Simulation summary

dysprosium oxide (Dy2O3) (Ia-3, no. 206), Ni interstitial (Ni_{i}) | DD-RSH-CAM (remark: a lower state may be missing; a further charge may be stable; this method missed its lab check) | lowest charge state that is stable 0.00 e